formula, space group, system, method, result
rubidium nickel chloride (Rb₂NiCl₅), I4mm, -, DFT-PBEsol, single-crystal elastic constant C33 19.57 GPa; single-crystal elastic constant C44 8.13 GPa; maximum local spin moment 0.648 Bohr magnetons; ν (Hill average) 0.287; longitudinal acoustic velocity (polycrystalline average) 2.750 km s⁻¹; isotropic aggregate VS 1.502 km s⁻¹
SrPtBr6, R-3, on the lattice of SrNiBr6, DFT-PBEsol, single-crystal elastic constant C33 53.24 GPa; single-crystal elastic constant C44 13.62 GPa; ν (Hill average) 0.369; longitudinal acoustic velocity (polycrystalline average) 3.133 km s⁻¹; isotropic aggregate VS 1.427 km s⁻¹; elastic Debye temperature θD 158.3 K